Computed values

When monoclinic silver cadmium tin sulfide (Ag2CdSnS4) (Pm) is calculated with HSE06+SOC, the intrinsic thermopower along the most conductive direction at 300 K is -241 uV/K, the intrinsic thermopower along the most conductive direction at 600 K is -164 uV/K, the intrinsic thermopower along the most conductive direction at 900 K is -146 uV/K, the Seebeck coefficient S of the undoped material at 300 K along the axis of second-highest conductivity is -615 uV/K, the Seebeck coefficient S of the undoped material at 600 K along the axis of second-highest conductivity is -308 uV/K and the Seebeck coefficient S of the undoped material at 900 K along the axis of second-highest conductivity is -201 uV/K.
When tetragonal Y2Cu2O2TeSe (P4mm) is calculated with HSE06+SOC, the undoped a-axis Seebeck coefficient at 900 K is -65 uV/K.
We ran r2SCAN+SOC on trigonal hafnium aluminum carbide (HfAl4C4) (P-3m1) (remark: The undoped crystal's own electrons and holes change the coefficient by 10 μV/K or more up to 10²¹ per cm³ at 300 K, up to 10²¹ at 600 K and up to 10²¹ at 900 K, and the second set's often at heavier doping and lower temperature too. Those values, of which some even have their sign reversed, hang on the overlap, and on giving electrons and holes the same relaxation time. r2SCAN can close a real gap) and found that its undoped a-axis Seebeck coefficient at 900 K is -2 uV/K, its intrinsic Seebeck coefficient along the c axis at 300 K is -1 uV/K, its intrinsic Seebeck coefficient along the c axis at 600 K is 26 uV/K and its intrinsic Seebeck coefficient along the c axis at 900 K is 63 uV/K.
We ran r2SCAN+SOC on rhombohedral bismuth scandium telluride (BiScTe3) (R3m) (remark: The undoped crystal's own electrons and holes change the coefficient by 10 μV/K or more up to 10¹⁹ per cm³ at 300 K, up to 10¹⁹ at 600 K and up to 10²⁰ at 900 K, and the second set's often at heavier doping and lower temperature too. Those values hang on the gap, and on giving electrons and holes the same relaxation time. r2SCAN usually makes a gap too narrow. HSE06 gives these bands a gap of 0.02 eV) and found that its undoped a-axis Seebeck coefficient at 300 K is -18 uV/K and its undoped a-axis Seebeck coefficient at 600 K is -7 uV/K.
We ran r2SCAN+SOC on BaP10 (Cmc21) and found that its undoped a-axis Seebeck coefficient at 900 K is -16 uV/K and its intrinsic Seebeck coefficient along the c axis at 900 K is -55 uV/K.
We ran r2SCAN+SOC on tetragonal barium copper sulfide fluoride (BaCuSF) (P4/nmm) and found that its undoped a-axis Seebeck coefficient at 900 K is -534 uV/K and its intrinsic Seebeck coefficient along the c axis at 900 K is -1119 uV/K.
When orthorhombic strontium indium arsenide (SrInAs) (Pnma) is calculated with HSE06+SOC, the intrinsic thermopower at 900 K is 1 uV/K.
We ran HSE06+SOC on hexagonal yttrium rhodium tin silicide (Y3Rh9Sn3Si2) (P-62m) and found that its intrinsic thermopower at 300 K is -4 uV/K and its intrinsic thermopower at 600 K is -8 uV/K.
We ran HSE06+SOC on cubic Ti-Co-Bi compound TiCoBi (F-43m) and found that its intrinsic thermopower at 600 K is 77 uV/K and its intrinsic thermopower at 900 K is 30 uV/K.
When monoclinic nickel diphosphide is calculated with HSE06+SOC, the intrinsic thermopower at 600 K is -329 uV/K and the intrinsic thermopower at 900 K is -256 uV/K.
When trigonal W3MoSe4S4 (P3m1) is calculated with r2SCAN+SOC (remark: The undoped crystal's own electrons and holes change the coefficient by 10 μV/K or more up to 10¹⁹ per cm³ at 900 K, and the second set's often at heavier doping and lower temperature too. Those values hang on the gap, and on giving electrons and holes the same relaxation time. r2SCAN usually makes a gap too narrow. HSE06 gives these bands a gap of 0.95 eV), the intrinsic Seebeck coefficient along the c axis at 600 K is 462 uV/K.
When Hf2TlC MAX phase is calculated with HSE06+SOC, the undoped a-axis Seebeck coefficient at 600 K is 6 uV/K.
When monoclinic copper hafnium sulfide (Cu2HfS3) (P2_1/m) is calculated with r2SCAN+SOC (remark: The undoped crystal's own electrons and holes change the coefficient by 10 μV/K or more up to 10¹⁸ per cm³ at 600 K and up to 10¹⁹ at 900 K, and the second set's often at heavier doping and lower temperature too. Those values hang on the gap, and on giving electrons and holes the same relaxation time. r2SCAN usually makes a gap too narrow), the intrinsic thermopower at 900 K is 0 uV/K.
We ran HSE06+SOC on trigonal In4Sb2S9 (P-3c1) and found that its intrinsic thermopower at 900 K is -293 uV/K.
When orthorhombic lanthanum tritelluride (LaTe3) (Cmcm) is calculated with r2SCAN+SOC (remark: The undoped crystal's own electrons and holes change the coefficient by 10 μV/K or more up to 10²¹ per cm³ at 300 K, up to 10²¹ at 600 K and up to 10²¹ at 900 K, and the second set's often at heavier doping and lower temperature too. Those values, of which some even have their sign reversed, hang on the overlap, and on giving electrons and holes the same relaxation time. r2SCAN can close a real gap. HSE06 gives these bands no gap), the intrinsic thermopower at 900 K is -6 uV/K.
We ran r2SCAN+SOC on monoclinic Ba4Bi3SbO12 (C2/m) (remark: The undoped crystal's own electrons and holes change the coefficient by 10 μV/K or more up to 10¹⁸ per cm³ at 900 K, and the second set's often at heavier doping and lower temperature too. Those values hang on the gap, and on giving electrons and holes the same relaxation time. r2SCAN usually makes a gap too narrow. HSE06 gives these bands a gap of 1.33 eV) and found that its intrinsic thermopower along the most conductive direction at 900 K is 16 uV/K.
When trigonal Bi4GeSe7 (P-3m1) is calculated with HSE06+SOC, the intrinsic thermopower at 600 K is -78 uV/K and the intrinsic thermopower at 900 K is -64 uV/K.
We ran HSE06+SOC on rhombohedral CuAsO3 (R-3) (remark: The holes are so heavy that they may hop rather than move in bands, which the calculation assumes) and found that its intrinsic thermopower at 600 K is -566 uV/K and its intrinsic thermopower at 900 K is -370 uV/K.
We ran HSE06+SOC on BiAsSe3 (P21/m) and found that its intrinsic thermopower along the most conductive direction at 300 K is -608 uV/K and its undoped Seebeck coefficient along the third-best conducting direction at 300 K is -302 uV/K.
We ran r2SCAN+SOC on monoclinic strontium cadmium uranium oxide (Sr2CdUO6) (P2_1/c) and found that its intrinsic thermopower along the most conductive direction at 900 K is 1125 uV/K, its Seebeck coefficient S of the undoped material at 900 K along the axis of second-highest conductivity is 1133 uV/K and its undoped Seebeck coefficient along the third-best conducting direction at 900 K is 1135 uV/K.
When orthorhombic barium silver silicide (Ba2AgSi3) (Fddd) is calculated with r2SCAN+SOC (remark: The undoped crystal's own electrons and holes change the coefficient by 10 μV/K or more up to 10¹⁹ per cm³ at 300 K, up to 10²⁰ at 600 K and up to 10²¹ at 900 K, and the second set's often at heavier doping and lower temperature too. Those values, of which some even have their sign reversed, hang on the gap, and on giving electrons and holes the same relaxation time. r2SCAN usually makes a gap too narrow), the intrinsic Seebeck coefficient along the c axis at 900 K is 25 uV/K.
We ran r2SCAN+SOC on tetragonal YCuOS (P4/nmm) and found that its undoped a-axis Seebeck coefficient at 900 K is -651 uV/K and its intrinsic Seebeck coefficient along the c axis at 900 K is -890 uV/K.
When orthorhombic molybdenum chromium silicide (MoCr2Si6) (C222) is calculated with HSE06+SOC, the intrinsic thermopower at 600 K is 133 uV/K and the intrinsic thermopower at 900 K is 181 uV/K.
When Ag2GeO3 (P212121) is calculated with HSE06+SOC, the intrinsic thermopower at 600 K is -819 uV/K.